- clean (110) facet of W, MoO2Cl2 adsorbed on a full inhibitor layer of butanethiol (bound by BuSH → C4H9S* + ½ H2; 6.1 per nm²), supercell area of 1.48 nm²: optB88-vdW//r2SCAN+rVV10 (remark: not checked against measurements; it binds more strongly between the inhibitors; the adsorbed precursor is ionized, so this holds only at about one per cell) molecular adsorption energy (negative if bound) -0.80 eV
- clean (0001) facet of Co, reaction HfCp2Me2 → Hf(C5H5)2Me* + Me* (HfCp2Me2 = bis(cyclopentadienyl)dimethylhafnium), supercell area of 0.84 nm²: r2SCAN+rVV10 (remark: not checked against measurements) reaction energy (from the separated reactants to the adsorbed products, with the surface annealed) -1.85 eV
- clean (0001) facet of Ru, reaction [C4H9S]* + AlEt3 → Et* + [C4H9S]AlEt2 (AlEt3 = triethylaluminium) at a full inhibitor layer of butanethiol (bound by BuSH → C4H9S* + ½ H2; 5.7 per nm²), less one molecule per cell,, 1.57 nm² surface unit cell, gas-phase pressure of 10 Pa: transition-state theory on r2SCAN+rVV10 (remark: not checked against measurements; no saddle was found; the products lie above the transition state; with estimated vibrations) log10 of the net rate per site in s⁻¹, ignoring competing reactions (150 °C) -10.5, log10 of the net rate per site in s⁻¹, ignoring competing reactions (250 °C) -7.6, log10 of the net rate per site in s⁻¹, ignoring competing reactions (350 °C) -5.8
- amorphous HfO2 with 6.7×10¹⁴ OH/cm², reaction O-[C3H9Si]* + HfCp(OMe)3 → O-Hf(C5H5)(OMe)2* + [C3H9Si]OMe (HfCp(OMe)3 = (cyclopentadienyl)trimethoxohafnium) at a full inhibitor layer of (dimethylamino)trimethylsilane (bound by SiMe3(NMe2) + H* → SiC3H9* + C2H7N; 2.5 per nm²), less one molecule per cell,, supercell area of 1.19 nm²: HSE06-D3(BJ)//r2SCAN+rVV10 (remark: not checked against measurements; from a constrained structure, not a true saddle; one patch of a glass that a learned potential made) transition-state energy (relative to the separated reactants) -0.29 eV, activation barrier (from the adsorbed state) 1.39 eV
- Si(100)-(2×1):NH2,H (one pair per dimer, NH2 confined to one side of the dimer row), reaction N-H* + HfCl4 → N-HfCl3* + HCl, supercell area of 1.18 nm²: ωB97M-V//r2SCAN+rVV10 (remark: r2SCAN+rVV10 missed its lab check on barriers) activation barrier (from the adsorbed state) 1.40 eV, transition-state energy (relative to the separated reactants) -0.66 eV
- bare TiN(100) slab, reaction [C4H10O3Si]H* + RuO4 → [C4H10O3Si]ORuO2(OH)* at a full inhibitor layer of butyltrihydroxysilane (bound by Si(nBu)(OH)3 → SiC4H11O3* + ½ H2; 5.6 per nm²), 1.78 nm² surface unit cell, gas-phase pressure of 10 Pa: transition-state theory on rev-vdW-DF2//r2SCAN+rVV10 (remark: not checked against measurements; with estimated vibrations) Arrhenius activation energy of the reaction from the adsorbed state (250 °C) 1.09 eV, log10 of the rate constant of the reaction from the adsorbed state in s⁻¹ (250 °C) 0.3, log10 of the reverse rate constant in s⁻¹ (250 °C) -5.5, log10 of the reaction probability per collision (250 °C) -11.5
- clean (110) facet of Cu, reaction Hf(NMe2)4 → Hf(NMe2)3* + NMe2* (Hf(NMe2)4 = tetrakis(dimethylamido)hafnium) at a full inhibitor layer of aniline (bound by aniline → C6H6N* + ½ H2; 3.7 per nm²), supercell area of 1.08 nm²: r2SCAN+rVV10 (remark: not checked against measurements; an unconfirmed saddle) transition-state energy (relative to the separated reactants) 1.50 eV, activation barrier (from the adsorbed state) 2.29 eV
- disordered RuO2 on Ru(0001) with an OH density of 3.8 nm⁻² (ruthenium native-oxide model), reaction [C4H9S]* + Ru(EtCp)2 → EtCp* + [C4H9S]Ru(EtCp) (Ru(EtCp)2 = bis(ethylcyclopentadienyl)ruthenium) at a full inhibitor layer of butanethiol (bound by BuSH + OH* → C4H9S* + H2O; 3.8 per nm²), less one molecule per cell,, 1.57 nm² surface unit cell, gas-phase pressure of 10 Pa: transition-state theory on optB88-vdW//r2SCAN+rVV10 (remark: not checked against measurements; from a constrained structure, not a true saddle; its electronic state is in doubt; one patch of a glass that a learned potential made; the reference layer relaxed to a lower form; with estimated vibrations) Arrhenius activation energy of the reaction from the adsorbed state (250 °C) 2.77 eV, log10 of the rate constant of the reaction from the adsorbed state in s⁻¹ (250 °C) -13.2, log10 of the reaction probability per collision (250 °C) -29.8